| Formula | Case | Theory | DOS near E_F (about ±0.2 eV) [states/eV per atom] |
|---|---|---|---|
| ordered PdSe0.5Te0.5 | two-dimensional crystal | PBE | 1.023 |